First-principles data

monoclinic ordered Sn0.5Ge0.4Si0.1 (space group Cm), neutral Sn vacancy (V_{Sn}) (site 5 of 5), periodic cell with 30 atoms
functional: DFT (r2SCAN)
mean radial shift ⟨Δr⟩ of the defect's first neighbours (negative if inward): -0.375 Å
largest displacement of a host atom: 0.654 Å

B5N3P2 (space group R3m), neutral N vacancy (site 3 of 3), 40-atom cell
functional: DFT (r2SCAN)
mean radial shift ⟨Δr⟩ of the defect's first neighbours (negative if inward): -0.393 Å
largest displacement of a host atom: 1.593 Å

monoclinic Au4In3Sn3Sb2 (space group Cm), neutral Sb vacancy (V_{Sb}) (site 2 of 2), periodic cell with 36 atoms
functional: DFT-PBEsol
mean radial shift ⟨Δr⟩ of the defect's first neighbours (negative if inward): 0.113 Å
largest displacement of a host atom: 0.278 Å

rhombohedral Au4AgZn2Al (space group R-3m), neutral Au vacancy (V_{Au}) (8-fold site), periodic cell with 32 atoms
functional: DFT (r2SCAN)
mean radial shift ⟨Δr⟩ of the defect's first neighbours (negative if inward): -0.108 Å
largest displacement of a host atom: 0.225 Å

tetragonal Ba5BiAs2 (space group I4/mcm), neutral Ba vacancy (V_{Ba}) (4-fold site), periodic cell with 32 atoms
functional: DFT (r2SCAN)
mean radial shift ⟨Δr⟩ of the defect's first neighbours (negative if inward): 0.154 Å
largest displacement of a host atom: 0.267 Å

langasite-type Pb3Mn3P2TeO14, neutral O vacancy (V_{O}) (site 1 of 3), periodic cell with 46 atoms
functional: hybrid DFT (HSE06)
remark: not the ground state
mean radial shift ⟨Δr⟩ of the defect's first neighbours (negative if inward): -0.131 Å
largest displacement of a host atom: 0.757 Å

orthorhombic Sr2Zn3O5 (space group Immm), neutral O vacancy (V_{O}) (site 3 of 3), periodic cell with 50 atoms
functional: DFT (r2SCAN)
mean radial shift ⟨Δr⟩ of the defect's first neighbours (negative if inward): -0.111 Å
largest displacement of a host atom: 0.249 Å

monoclinic Y3Cu4Si2 (space group C2/m), neutral Y vacancy (V_{Y}) (site 1 of 2), periodic cell with 27 atoms
functional: DFT (r2SCAN)
mean radial shift ⟨Δr⟩ of the defect's first neighbours (negative if inward): -0.069 Å
largest displacement of a host atom: 0.135 Å

trigonal MgZrPd (space group P31m), neutral Pd-on-Mg antisite defect (Pd_{Mg}), periodic cell with 27 atoms
functional: DFT (r2SCAN)
mean radial shift ⟨Δr⟩ of the defect's first neighbours (negative if inward): 0.085 Å
largest displacement of a host atom: 0.206 Å

LiH2N, neutral Li vacancy (V_{Li}) in a sheet, periodic cell with 48 atoms
functional: DFT (r2SCAN)
remark: doubtful: the result may have an error that comes from the set-up or the analysis
mean radial shift ⟨Δr⟩ of the defect's first neighbours (negative if inward): -0.239 Å

trigonal ZrTaSeTe3 (space group P3m1), neutral Te vacancy (V_{Te}) (site 2 of 3), periodic cell with 24 atoms
functional: r2SCAN+D3(BJ)
mean radial shift ⟨Δr⟩ of the defect's first neighbours (negative if inward): 0.006 Å
largest displacement of a host atom: 0.022 Å

3R-lithium titanium disulfide, neutral Ti vacancy (V_{Ti}), periodic cell with 52 atoms
functional: DFT (r2SCAN)
mean radial shift ⟨Δr⟩ of the defect's first neighbours (negative if inward): 0.057 Å
largest displacement of a host atom: 0.115 Å

CdSnAs2 (space group P-4m2), neutral Cd-on-As antisite, 32-atom cell
functional: DFT (r2SCAN)
mean radial shift ⟨Δr⟩ of the defect's first neighbours (negative if inward): 0.198 Å
largest displacement of a host atom: 0.334 Å

PtNb2Se6 (space group C2/m), neutral Se vacancy (site 3 of 3), 27-atom cell
functional: r2SCAN+D3(BJ)
mean radial shift ⟨Δr⟩ of the defect's first neighbours (negative if inward): 0.149 Å
largest displacement of a host atom: 0.260 Å

triclinic Pt4Cu5Ge (space group P-1), neutral Pt vacancy (V_{Pt}) (next to 7 Cu, 2 Ge and 3 Pt), periodic cell with 30 atoms
functional: DFT (r2SCAN)
mean radial shift ⟨Δr⟩ of the defect's first neighbours (negative if inward): -0.053 Å
largest displacement of a host atom: 0.134 Å

NbTi3O8 (space group Cm), neutral O vacancy (site 6 of 8), 36-atom cell
functional: DFT (r2SCAN)
mean radial shift ⟨Δr⟩ of the defect's first neighbours (negative if inward): 0.188 Å
largest displacement of a host atom: 0.291 Å

Sc4AuGa3 (space group P4/mmm), neutral Sc-on-Ga antisite (site 1 of 2), 32-atom cell
functional: DFT (r2SCAN)
mean radial shift ⟨Δr⟩ of the defect's first neighbours (negative if inward): 0.111 Å
largest displacement of a host atom: 0.218 Å

BaSrZnAs2 (space group Cmc21), neutral As vacancy (6-fold site), 30-atom cell
functional: DFT (r2SCAN)
mean radial shift ⟨Δr⟩ of the defect's first neighbours (negative if inward): -0.065 Å
largest displacement of a host atom: 0.230 Å

tetragonal Mg2Sc3Hf (space group P4/mmm), neutral Hf vacancy (V_{Hf}), periodic cell with 24 atoms
functional: DFT (r2SCAN)
mean radial shift ⟨Δr⟩ of the defect's first neighbours (negative if inward): -0.045 Å
largest displacement of a host atom: 0.615 Å

Ag2CuSnSe4 (space group I-42m), neutral Ag-on-Sn antisite, 32-atom cell
functional: DFT (r2SCAN)
mean radial shift ⟨Δr⟩ of the defect's first neighbours (negative if inward): -0.016 Å
largest displacement of a host atom: 0.100 Å

tetragonal KCu4S3 (space group P4/mmm), neutral K vacancy (V_{K}), periodic cell with 32 atoms
functional: DFT-PBEsol
mean radial shift ⟨Δr⟩ of the defect's first neighbours (negative if inward): -0.003 Å
largest displacement of a host atom: 0.046 Å

tetragonal PtPdCu6 (space group P4/mmm), neutral Cu vacancy (V_{Cu}) (next to 8 Cu, 2 Pd and 2 Pt), periodic cell with 32 atoms
functional: DFT (r2SCAN)
mean radial shift ⟨Δr⟩ of the defect's first neighbours (negative if inward): -0.020 Å
largest displacement of a host atom: 0.065 Å

cubic TaMnFeSn (space group F-43m), neutral Mn vacancy (V_{Mn}), periodic cell with 32 atoms
functional: DFT (r2SCAN)
remark: doubtful
mean radial shift ⟨Δr⟩ of the defect's first neighbours (negative if inward): -0.083 Å
largest displacement of a host atom: 0.112 Å

triclinic Cd2HgZnS4 (space group P1), neutral Hg vacancy (V_{Hg}), periodic cell with 32 atoms
functional: DFT (r2SCAN)
mean radial shift ⟨Δr⟩ of the defect's first neighbours (negative if inward): -0.066 Å
largest displacement of a host atom: 0.211 Å